Simulation summary

PBE+D3(BJ) gives WAsI [P-6m2] a cell parameter a of 3.353 Å, a c of 12.73 Å, a ρ_calc of 10.34 g/cc, a nearest-neighbor distance averaged over all atoms of 2.674 Å, a d_min(W–first shell) of 2.552 Å and a maximum distance from W to its first-shell neighbors of 2.797 Å. PBEsol predicts that ordered GdSe0.5S0.5 [R-3m] has an average vF of 3.028 10⁵ m/s and a max. atomic spin moment ms of 6.721 Bohr magnetons. WC gives GeSi7C8 [P3m1] a calculated smallest direct gap of 3.256 eV. SevenNet-0+D3(BJ) (machine-learned potential) predicts that La2LuTaO7 [Cmmm] (remark: without LO-TO splitting) has a highest Γ-point phonon frequency of 716 cm^-1. PBE gives RhCo3 [Pmm2] (-1.5% uniaxial strain along [001]) a magnetization M of 1.4 μB per atom. PET-OMAD-S (machine-learned potential) predicts that NaLiTa2O6 [R3] has a V/N of 11 A^3/atom. Stillinger-Weber (force field) gives Cd5ZnS6 [R3] ((0001) in-plane biaxial strain of -3%) a strain energy of 18.96 meV/atom and an average in-plane stress (σxx + σyy)/2 (tensile > 0) of -4.441 GPa. PBE predicts that wurtzite CdS (ε_biax = +1.5% in the (0001) plane, all other strains zero) has a wavenumber of the lowest-lying optical phonon at the Brillouin zone centre (negative if imaginary) of 45.32 cm^-1. PBE predicts that Bi2Ru2O7 [Fd-3m] (remark: doubtful: the gap is so narrow that the bands may be crossed or inverted) has a calculated smallest direct gap of 0.172 eV. MACE-MPA-0 (machine-learned potential) gives ordered Hf0.25Zr0.75Se2 [Cmmm] an enthalpy of formation of -1.0 eV/atom. r2SCAN gives an atomically thin sheet of CrTe2 (remark: not the ground state) a vacuum work function of 5.4 eV. PBEsol gives ordered Hf0.25Zr0.75Si [Pmmm] a near-Fermi-level density of states (DOS, window half-width ≈ 0.2 eV) of 0.462 states/eV per atom.